DFT results

Crystal; Space group; System; Functional; Remark; Result
α-As₂Se₃; -; -3% uniaxial strain along [001], other dimensions held; rVV10; -; "E_strained − E_unstrained 6.185 meV per atom; uniaxial stress (tension positive) -2.558 GPa"
InAl₂N₃; No. 156; +1.5% uniaxial strain along [0001]; DFT-PBEsol; -; "E_strained − E_unstrained 2.768 meV per atom; uniaxial stress (tension positive) 5.109 GPa"
ZnHfN2; P3m1; +4.5% uniaxial strain along [0001], other dimensions held; PET-MAD-S 1.6 (machine-learned potential); -; "E_strained − E_unstrained 27.84 meV per atom; uniaxial stress (tension positive) 16.18 GPa"
TaNi₅; No. 189; -3% uniaxial strain along [0001]; r2SCAN+SOC; -; "E_strained − E_unstrained 10.44 meV per atom; uniaxial stress (tension positive) -9.756 GPa"
In₃GaSbAs₃; No. 38; +3.6% biaxial strain in the (100) plane; DFT-r2SCAN; -; "E_strained − E_unstrained 24.31 meV per atom; average in-plane stress (σ_xx + σ_yy)/2 (tensile > 0) 3.693 GPa"
CaMg₂Bi₂; No. 164; +1.5% biaxial strain in the (0001) plane, other dimensions held; DFT-r2SCAN; -; "E_strained − E_unstrained 4.094 meV per atom; average in-plane stress (σ_xx + σ_yy)/2 (tensile > 0) 1.433 GPa"
K2NaInI4; P2/m; +1.5% uniaxial strain along [010]; DFT-PBEsol; -; "E_strained − E_unstrained 0.326 meV per atom; uniaxial stress (tension positive) 0.175 GPa"
ZrAl₂; No. 191; -4.5% uniaxial strain along [1-100]; DFT-PBEsol; doubtful; E_strained − E_unstrained 22.93 meV per atom
Ag₂CdSiSe₄; No. 121; +1% uniaxial strain along [001], other dimensions held; rMS-RPBEl; -; "E_strained − E_unstrained 0.364 meV per atom; uniaxial stress (tension positive) 0.588 GPa"
Cs2SnCl2I2; I4/mmm; -0.8% biaxial strain in the (100) plane; DFT (LDA); -; "E_strained − E_unstrained 0.731 meV per atom; average in-plane stress (σ_xx + σ_yy)/2 (tensile > 0) -0.388 GPa"
alpha-GeTe; No. 160; +2.25% shear strain between [0001] and [1-100]; SCAN; -; "E_strained − E_unstrained 2.106 meV per atom; stress in shear 0.970 GPa"
PbHfO₃; No. 160; -0.75% biaxial strain in the (0001) plane; DFT-PBEsol; -; "E_strained − E_unstrained 1.511 meV per atom; average in-plane stress (σ_xx + σ_yy)/2 (tensile > 0) -2.174 GPa"
MgFePt₂; No. 123; -0.5% biaxial strain in the (001) plane; EAM (force field); doubtful: it relaxed to a cell whose proportions differ from the given one's by over 8%; "E_strained − E_unstrained 0.348 meV per atom; average in-plane stress (σ_xx + σ_yy)/2 (tensile > 0) -0.734 GPa"
MgBiSbF₁₂; No. 1; -1.5% biaxial strain in the (001) plane; r2SCAN+rVV10; -; "E_strained − E_unstrained 1.216 meV per atom; average in-plane stress (σ_xx + σ_yy)/2 (tensile > 0) -1.035 GPa"
YAgSn2S4; P2/m; -2% uniaxial strain along [001]; DFT (LDA); -; "E_strained − E_unstrained 1.953 meV per atom; uniaxial stress (tension positive) -1.413 GPa"
Sb₃AlNAs₃; No. 8; -3% biaxial strain in the (001) plane; DFT (LDA); -; "E_strained − E_unstrained 10.66 meV per atom; average in-plane stress (σ_xx + σ_yy)/2 (tensile > 0) -2.496 GPa"
cuprite Cu₂O; -; +2.25% uniaxial strain along [111], other dimensions held; optB88-vdW; -; "E_strained − E_unstrained 2.034 meV per atom; uniaxial stress (tension positive) 2.514 GPa"
NaLaVO4; P4/nmm; -2.25% uniaxial strain along [001]; SevenNet-0 (machine-learned potential); not the ground state; "E_strained − E_unstrained 1.360 meV per atom; uniaxial stress (tension positive) -1.396 GPa"
RbK3Na4S4; I4mm; +5.4% shear strain between [100] and [001]; DFT-r2SCAN; -; "E_strained − E_unstrained 2.905 meV per atom; stress in shear 0.658 GPa"
KCd₂InSe₄; No. 121; +3% biaxial strain in the (001) plane; MACE-MPA-0 (machine-learned potential); doubtful: it relaxed to a cell whose proportions differ from the given one's by over 8%; "E_strained − E_unstrained 1.809 meV per atom; average in-plane stress (σ_xx + σ_yy)/2 (tensile > 0) 0.317 GPa"
HfFeGa₅; No. 123; -1.2% uniaxial strain along [100]; PET-OMAD-S (machine-learned potential); -; "E_strained − E_unstrained 1.096 meV per atom; uniaxial stress (tension positive) -1.872 GPa"
Al₂InP₃; No. 182; -3.6% biaxial strain in the (10-10) plane, other dimensions held; GFN1-xTB (tight binding); -; "E_strained − E_unstrained 31.46 meV per atom; average in-plane stress (σ_xx + σ_yy)/2 (tensile > 0) -8.445 GPa"
L21 MnCo₂Ge; -; -1.5% biaxial strain in the (001) plane; PET-OMat-S (machine-learned potential); -; "E_strained − E_unstrained 3.905 meV per atom; average in-plane stress (σ_xx + σ_yy)/2 (tensile > 0) -3.391 GPa"
Ag4TeS7; P1; +2.4% biaxial strain in the (001) plane; PET-OMat-S (machine-learned potential); -; "E_strained − E_unstrained 3.700 meV per atom; average in-plane stress (σ_xx + σ_yy)/2 (tensile > 0) 1.060 GPa"
KCuH2; C2/m; +2% uniaxial strain along [001]; DFT-r2SCAN; -; "E_strained − E_unstrained 0.744 meV per atom; uniaxial stress (tension positive) 0.764 GPa"
wurtzite GaP; -; +2.4% biaxial strain in the (10-10) plane; GFN1-xTB (tight binding); -; "E_strained − E_unstrained 11.10 meV per atom; average in-plane stress (σ_xx + σ_yy)/2 (tensile > 0) 3.175 GPa"
MgZnS₂; No. 160; -3% biaxial strain in the (0001) plane; DFT-r2SCAN; -; "E_strained − E_unstrained 16.84 meV per atom; average in-plane stress (σ_xx + σ_yy)/2 (tensile > 0) -4.282 GPa"
SnSi₅; No. 44; -1.5% uniaxial strain along [001]; DFT-r2SCAN; -; "E_strained − E_unstrained 1.786 meV per atom; uniaxial stress (tension positive) -1.692 GPa"
MgSnO₂; No. 107; +1% biaxial strain in the (100) plane; DFT (LDA); -; "E_strained − E_unstrained 0.447 meV per atom; average in-plane stress (σ_xx + σ_yy)/2 (tensile > 0) 0.530 GPa"
B₃PAsSb; No. 156; +1.6% uniaxial strain along [0001]; DFT-PBEsol; -; "E_strained − E_unstrained 3.525 meV per atom; uniaxial stress (tension positive) 4.912 GPa"
ZrSe₂; No. 166; -1.5% biaxial strain in the (0001) plane; optB88-vdW; -; "E_strained − E_unstrained 4.878 meV per atom; average in-plane stress (σ_xx + σ_yy)/2 (tensile > 0) -1.964 GPa"
HfPtSi; No. 216; +2% uniaxial strain along [001], other dimensions held; DFT-r2SCAN; -; "E_strained − E_unstrained 5.563 meV per atom; uniaxial stress (tension positive) 4.742 GPa"